Simulation summary

Task: estimate the DFT (PBEsol) result for a 180° domain wall of (010) orientation in ZrO2 in its polar orthorhombic Pca2_1 structure (with the tetragonal pattern reversed and the polar layers shifted by half a cell, strained across the polar axis by 0% along a and -3% along b) (remark: not checked against measurements).
Answer: domain wall formation energy (DWE) 190.4 mJ/m², barrier for rigid one-step wall motion, O staying in its cation tetrahedron 466.5 mJ/m² and ΔP across the domain wall with O confined to its cation tetrahedron 121.6 μC/cm2

Q: What does r2SCAN+rVV10 give for a 180° domain wall of (100) orientation in HfO2 in its polar orthorhombic Pca2_1 structure (with the tetragonal pattern reversed and the polar layers in register, at +1% biaxial strain across the polar axis) (remark: not checked against measurements)?
A: The domain wall formation energy (DWE) is 306.9 mJ/m², the activation energy for concerted one-step motion of the full wall with oxygen crossing the cation plane is 25.3 mJ/m², the field that removes the barrier for the whole wall to move at 0 K (with oxygen crossing the cation plane) is 2.4 MV/cm, the wall polarization change ΔP, with oxygen crossing the cation layer is 138.1 μC/cm2 and the expansion across the domain wall is -7 pm.

Task: estimate the LDA on r2SCAN+rVV10 geometries result for a 180° ferroelectric domain wall lying in the (21-30) plane of wurtzite ZnSe (IDB* inversion domain boundary, kinks every 2½ unit cells, wall step by motion of these kinks) (remark: not checked against measurements).
Answer: domain wall formation energy (DWE) 177.4 mJ/m² and barrier to domain-wall propagation by one step, whole wall moving together 90.9 mJ/m²

Task: estimate the DFT (PBEsol) result for a 180° ferroelectric domain wall lying in the (31-40) plane of wurtzite CuI (IDB* inversion domain boundary, kinks every 3½ unit cells, wall step by motion of these kinks) (remark: not checked against measurements; a lower form on the path isn't counted).
Answer: domain wall formation energy (DWE) 14.9 mJ/m² and barrier to domain-wall propagation by one step, whole wall moving together 41.3 mJ/m²

Q: What does DFT (PBEsol) give for a 180° ferroelectric domain wall lying in the (10-10) plane of wurtzite GaN (IDB*, zigzag orientation, biaxial strain ε = +3% in the plane normal to [0001]) (remark: not checked against measurements)?
A: The domain wall formation energy (DWE) is 265 mJ/m², the barrier to domain-wall propagation by one step, whole wall moving together is 423.9 mJ/m² and the ΔP between the adjacent domains is 246.4 μC/cm2.

Task: estimate the LDA on r2SCAN+rVV10 geometries result for a 180° ferroelectric domain wall lying in the (21-30) plane of wurtzite AlN (IDB* with kinks 2.5 u.c. apart, migration step = shift of the existing kinks, -4% biaxial strain ⊥ c) (remark: not checked against measurements).
Answer: domain wall formation energy (DWE) 365.7 mJ/m² and barrier to domain-wall propagation by one step, whole wall moving together 301.1 mJ/m²

Task: estimate the DFT (PBEsol) result for the 180° (11-20) wall in R3c-structured LiTaO3 (Y wall, both axes perpendicular to the polar direction strained by +2%) (remark: not checked against measurements).
Answer: domain wall formation energy (DWE) 59.8 mJ/m², barrier to domain-wall propagation by one step, whole wall moving together 15.5 mJ/m² and ΔP between the adjacent domains 109.6 μC/cm2

Task: estimate the r2SCAN+rVV10 result for the 180° domain wall on (11-20) in wurtzite BeO (the armchair inversion boundary, at -2% biaxial strain across the polar axis) (remark: not checked against measurements).
Answer: domain wall formation energy (DWE) 287.7 mJ/m², barrier to domain-wall propagation by one step, whole wall moving together 336.3 mJ/m², zero-barrier field for rigid domain-wall motion at 0 K 36 MV/cm and ΔP between the adjacent domains 261.2 μC/cm2

Q: What does HSE06 on r2SCAN+rVV10 geometries give for a 180° ferroelectric domain wall lying in the (31-40) plane of wurtzite InN (IDB* inversion domain boundary, kinks every 3½ unit cells, wall step by motion of these kinks) (remark: not checked against measurements)?
A: The domain wall formation energy (DWE) is 223.9 mJ/m² and the barrier to domain-wall propagation by one step, whole wall moving together is 101.5 mJ/m².

Q: What does DFT (PBEsol) give for a 180° ferroelectric domain wall lying in the (31-40) plane of wurtzite ZnO (IDB* with kinks 3.5 u.c. apart, migration step = shift of the existing kinks, +5% biaxial strain ⊥ c) (remark: not checked against measurements)?
A: The domain wall formation energy (DWE) is 118.3 mJ/m², the barrier to domain-wall propagation by one step, whole wall moving together is 25.7 mJ/m² and the ΔP between the adjacent domains is 127.5 μC/cm2.

Task: estimate the HSE06 on r2SCAN+rVV10 geometries result for a 180° domain wall of (010) orientation in Hf0.5Zr0.5O2 in its polar orthorhombic Pca2_1 structure (with the tetragonal pattern reversed and the polar layers in register, which is locally Pbca, cations ordered in planes that alternate along b) (remark: not checked against measurements).
Answer: domain wall formation energy (DWE) -10.1 mJ/m² and barrier for rigid one-step wall motion, O staying in its cation tetrahedron 561.2 mJ/m²

Q: What does DFT (PBEsol) give for a 180° ferroelectric domain wall lying in the (21-30) plane of wurtzite CdS (IDB* with kinks 2.5 u.c. apart, migration step = shift of the existing kinks, +3% biaxial strain ⊥ c) (remark: not checked against measurements)?
A: The domain wall formation energy (DWE) is 90.2 mJ/m², the barrier to domain-wall propagation by one step, whole wall moving together is 47.9 mJ/m² and the ΔP between the adjacent domains is 96.1 μC/cm2.

Task: estimate the LDA on r2SCAN+rVV10 geometries result for a 180° ferroelectric domain wall lying in the (10-10) plane of wurtzite Al0.917In0.083N (zigzag-type IDB*, one random solid-solution snapshot, N = 216 sites) (remark: not checked against measurements).
Answer: domain wall formation energy (DWE) 254 mJ/m² and mean energy barrier for one-step propagation of a planar domain wall 564 mJ/m²

Task: estimate the PBEsol on r2SCAN+rVV10 geometries result for a 180° ferroelectric domain wall lying in the (21-30) plane of wurtzite Ga0.630Sc0.370N (kinked IDB*, kink spacing 2½ cells, migrating by kink motion, single random configuration of 216 sites) (remark: not checked against measurements).
Answer: domain wall formation energy (DWE) 205 mJ/m²

Q: What does DFT (PBEsol) give for a 180° ferroelectric domain wall lying in the (31-40) plane of wurtzite AgI (IDB* inversion domain boundary, kinks every 3½ unit cells, wall step by motion of these kinks) (remark: not checked against measurements; a lower form on the path isn't counted)?
A: The domain wall formation energy (DWE) is 16.7 mJ/m² and the barrier to domain-wall propagation by one step, whole wall moving together is 21.1 mJ/m².

Task: estimate the PBEsol on r2SCAN+rVV10 geometries result for a 180° ferroelectric domain wall lying in the (10-10) plane of wurtzite Ga0.750Y0.250N (zigzag-type IDB*, one random solid-solution snapshot, N = 216 sites) (remark: not checked against measurements).
Answer: domain wall formation energy (DWE) 156 mJ/m² and mean energy barrier for one-step propagation of a planar domain wall 353 mJ/m²

Q: What does LDA on r2SCAN+rVV10 geometries give for a 180° ferroelectric domain wall lying in the (11-20) plane of wurtzite Al0.833Sc0.167N (inversion domain boundary of armchair type, one random atomic arrangement on 240 sites, no configurational averaging) (remark: not checked against measurements)?
A: The domain wall formation energy (DWE) is 259 mJ/m² and the mean energy barrier for one-step propagation of a planar domain wall is 236 mJ/m².

Q: What does LDA on r2SCAN+rVV10 geometries give for the 180° domain wall on (11-20) in wurtzite Ga0.567Sc0.433N (the armchair inversion boundary, one random arrangement of 240 sites) (remark: not checked against measurements)?
A: The domain wall formation energy (DWE) is 211 mJ/m² and the mean energy barrier for one-step propagation of a planar domain wall is 138 mJ/m².

Task: estimate the HSE06 on r2SCAN+rVV10 geometries result for the 180° domain wall on (10-10) in wurtzite Ga0.833In0.167N (the zigzag inversion boundary IDB*, one random arrangement of 216 sites) (remark: not checked against measurements).
Answer: domain wall formation energy (DWE) 280 mJ/m² and mean energy barrier for one-step propagation of a planar domain wall 552 mJ/m²

Q: What does r2SCAN+rVV10 give for a 180° domain wall of (100) orientation in Zr0.75Hf0.25O2 in its polar orthorhombic Pca2_1 structure (with the tetragonal pattern reversed and the polar layers in register, cations ordered with one Hf in each 12-atom cell) (remark: not checked against measurements)?
A: The domain wall formation energy (DWE) is 233.8 mJ/m², the activation energy for concerted one-step motion of the full wall with oxygen crossing the cation plane is 52.7 mJ/m², the field that removes the barrier for the whole wall to move at 0 K (with oxygen crossing the cation plane) is 3.1 MV/cm, the wall polarization change ΔP, with oxygen crossing the cation layer is 133.5 μC/cm2 and the expansion across the domain wall is -6 pm.